formula	space group	system	functional	remark	result
the reaction Si3H8* → SiH3SiHSiH3* + H* on Ni-terminated δ-Ni2Si(100) (axes b < a < c) precovered with 5.7 Cl per nm²	-	1.05 nm² cell	r2SCAN+rVV10//rev-vdW-DF2	not checked against measurements; an adsorbed state may be short-lived; it may split as it lands	reaction energy for separately adsorbed reactants and products -0.57 eV
anatase TiO2	-	Mn-on-Ti substitution (Mn_Ti), charge -1, spin 2, about D2d symmetry, nucleus: O with 1 Mn at 1.90 Å and 2 Ti at 1.95 Å, 1.9 Å from the atom with the most spin, mean of 2 alike	DFT-HSE06	-	oxygen-17 hyperfine interaction tensor eigenvalue closest to zero -0.79 MHz; intermediate-magnitude principal value of the ¹⁷O hyperfine tensor -3.65 MHz; largest-magnitude principal value of the ¹⁷O hyperfine tensor 4.31 MHz; core spin-polarisation contribution to A_iso(¹⁷O) -0.59 MHz
ordered Ga0.75Al0.25P	P-43m, cubic	interstitial B atom (B_i), atomically ordered alloy	DFT-r2SCAN	the spin is unsure; a lower state may be missing	number of unpaired spins in charge state +3 0.0; number of unpaired spins in charge state +1 0.0; number of unpaired spins in charge state 0 1; number of unpaired spins in charge state -1 0.0; on-site magnetic moment of B in the 0 charge state, integrated over the PAW sphere 0.26 μB
clean Si(001)-2×1, strained by +1.5% in its plane	-	neutral P atom on Si's site, 2.44 nm² supercell	r2SCAN+rVV10	the reference's carrier lies at the surface, so it depends on that one's depth	change in the cell's outward dipole (with P in the sixth atomic layer, from the slab with P in the ninth atomic layer) 0.33 e Å
V on Mo's site in amorphous MoN	-	mean over sites	RPBE on r2SCAN geometries	not checked against measurements; a learned potential made the glass; sites were chosen for an easy hop of the host's atom	E_m into a neighbouring V_Mo 1.02 eV
rearranged form of amorphous SiO2 with F	-	one impact of a neutral 35 eV Ar atom, incident along the normal, aimed at a point 0.1 Å from the highest atom, which is F, on a line that passes 0.10 Å from F 0.8 Å above the top and 1.02 Å from Si 0.4 Å below the top, slab at 0 K, at the moment of the greatest force on the projectile	r2SCAN molecular dynamics	the slab is thin for this impact; one trajectory, not a mean; a learned potential made the glass	depth of the projectile relative to the highest host atom (positive below, negative above) -2.01 Å
cubic BAs	F-43m	C on As's site next to Si on B's site, charge 0, C3v symmetry, local vibrational mode: the 5th highest of 9, in a phonon gap	DFT-r2SCAN	-	fraction of the mode's kinetic energy on a B atom 1.72 Å from the defect's C atom (largest fraction among 3 such atoms) 0.22; kinetic energy fraction of the mode localized on the 2nd largest contributor of the 3 B neighbors at 1.72 Å from the defect C 0.22; 3rd largest fractional contribution to the mode kinetic energy among the 3 B neighbors 1.72 Å away from the C of the defect 0.19; KE(defect Si)/KE(mode) 0.10; KE(defect C)/KE(mode) 0.06
amorphous In-Ga oxide (In:Ga = 1:2)	-	O atom (bonded to 2 In and 2 Ga; 3.95 Å from the defect) at an O vacancy (charge 0; the missing O was bonded to 2 In and 2 Ga; nearest metals In at 1.8 Å, Ga at 2.1 Å, Ga at 2.1 Å, In at 2.6 Å and Ga at 3.3 Å)	DFT-r2SCAN	not checked against measurements; a learned potential made the glass; with the core hole its sign may differ	initial-state O 1s core-level shift (CLS) from the mean O binding energy in the defect-free film -0.12 eV; O 1s binding energy shift without final-state effects, relative to the same atom in the absence of the defect 0.06 eV